Simulation summary

We ran RPBE on rescaled r2SCAN geometries on He trapped at a vacancy of Al in CoAl (space group Pm-3m) (remark: not checked against measurements; run without spin, though r2SCAN would give the crystal moments) and found that its log₁₀ cv for 50% He trapping at 100 °C (cv in vacancies per host atom) is -48.0, its log₁₀ cv for 50% He trapping at 400 °C (cv in vacancies per host atom) is -26.5 and its log₁₀ cv for 50% He trapping at 800 °C (cv in vacancies per host atom) is -16.6. When He bound to the Rh vacancy in rhodium monosilicide (space group No. 62) is calculated with PBEsol on rescaled r2SCAN geometries (remark: not checked against measurements), the log₁₀ cv for 50% He trapping at 100 °C (cv in vacancies per host atom) is -29.9, the log₁₀ cv for 50% He trapping at 400 °C (cv in vacancies per host atom) is -16.8 and the log₁₀ cv for 50% He trapping at 800 °C (cv in vacancies per host atom) is -10.8.